Calculations on hexagonal TaSiC2 (P63mc) with r2SCAN yield an atomic volume of 12.3 Å3/atom.